First-principles data

crystal  symmetry  functional  remark  energy of mixing from MgPb3S3Se and MgPb3Te3Se in the Cm structure [meV/atom]
Mg2Pb6Te5SSe2  P1  DFT-r2SCAN  doubtful: it includes the strain energy of another functional's geometry  7.988
MgPb3Te2SSe  P1  Hartree-Fock  doubtful: it includes the strain energy of another functional's geometry  42.98
MgPb3TeS2Se  P1  Hartree-Fock  doubtful: it includes the strain energy of another functional's geometry  41.79